Computed values

| Crystal | Space group | Functional | Remark | Result |
|---|---|---|---|---|
| hexagonal BaCmSi$_{4}$N$_{7}$ | P6$_{3}$mc | r2SCAN shifted to the HSE06 gap | - | E$_{onset}$ (direct absorption, α = 1/μm) 4.48 eV; theoretical absorption edge offset above E$_{g}$ 0.67 eV; E$_{onset}$ (direct absorption, α = 10/μm) 4.97 eV; α$_{direct}$ at λ = 589 nm 0.00 per μm; maximum theoretical PV efficiency for a 0.5-micrometer-thick absorber (direct absorption only) 0.0 % |
| CdInF3 | C2/m | r2SCAN+rVV10 | - | formation energy per atom -2.2 eV per atom |
| monoclinic UNCl | C2/m | r2SCAN+rVV10 | - | density of states at the Fermi energy including spin-orbit interaction 0.82 per eV per atom |
| cubic Cs$_{2}$KScBr$_{6}$ (cesium potassium scandium bromide) | Fm$\bar{3}$m | DFT-HSE06 | - | theoretical E$_{gap}$ 4.7 eV |
| monoclinic Ba$_{3}$SbO$_{6}$ | P2$_{1}$/c | DFT-HSE06 | - | theoretical lowest direct bandgap 0.32 eV |
| orthorhombic Ca-Au-Sn compound CaAuSn | Imm2 | DFT-r2SCAN | - | mean interband ε″ (800–2500 nm) 15 |
| tetragonal Hf-Ti-Sn compound HfTi$_{2}$Sn | P4/mmm | DFT-r2SCAN | - | R at λ = 450 nm 46 %; R at λ = 550 nm 50 %; R at λ = 633 nm 55 %; R at λ = 650 nm 57 % |
| tetragonal La-Ni-Ga compound La$_{2}$NiGa$_{10}$ | I4/mmm | DFT-r2SCAN | - | imaginary part of the interband dielectric function at 3 eV 20; imaginary part of the interband dielectric function at 5 eV 7.4 |
| MgCu6Al6 | Immm | DFT-r2SCAN | - | average Bader charge of Mg 1.63 e; average Bader charge of Cu -1.23 e; average Bader charge of Al 0.96 e |
| tetragonal Pb$_{2}$B$_{2}$S$_{5}$ | P4$_{1}$2$_{1}$2 | r2SCAN shifted to the HSE06 gap | - | theoretical absorption edge offset above E$_{g}$ 0.25 eV; E$_{onset}$ (direct absorption, α = 10/μm) 3.03 eV; α$_{direct}$ at λ = 589 nm 0.00 per μm; maximum theoretical PV efficiency for a 0.5-micrometer-thick absorber (direct absorption only) 9.3 % |
| CsKCdF4 | I4mm | DFT-r2SCAN | - | occupation n_5p per Cs atom 5.9; VBM-referenced center of mass of the occupied Cs 5p partial DOS -5.40 eV; occupation n_3p per K atom 6.0; VBM-referenced center of mass of the occupied K 3p partial DOS -10.98 eV; occupation n_4d per Cd atom 9.9; VBM-referenced center of mass of the occupied Cd 4d partial DOS -5.06 eV |
| rhombohedral Mg$_{3}$PoO$_{6}$ | R$\bar{3}$ | r2SCAN + spin-orbit coupling | - | valence-band spin splitting Δ$_{v}$ 0.00 meV; α (VB spin splitting) 0.00 eV Å; spin-splitting energy ΔE (CB) 0.00 meV; SOC-induced spin-splitting parameter α (conduction band) 0.00 eV Å |
| orthorhombic La-Rh-Pd compound La$_{6}$RhPd$_{5}$ | Immm | DFT-r2SCAN | - | imaginary part of the interband dielectric function at 3 eV 9.7; imaginary part of the interband dielectric function at 5 eV 10 |
| RaCuO2 | Cmcm | r2SCAN+U | - | formation energy per atom -1.8 eV per atom |
| tetragonal Y-Ag-In compound YAgIn$_{5}$ | P4/mmm | DFT-r2SCAN | - | Y 4d partial density of states at the Fermi level per eV per Y atom 0.51; Ag 4d partial density of states at the Fermi level per eV per Ag atom 0.081; In 5s partial density of states at the Fermi level per eV per In atom 0.12; In 5p partial density of states at the Fermi level per eV per In atom 0.28 |
| trigonal PbTmInCl$_{6}$ (lead thulium indium chloride) | P$\bar{3}$1c | DFT-HSE06 | 4f levels left out | theoretical lowest direct bandgap 4.30 eV |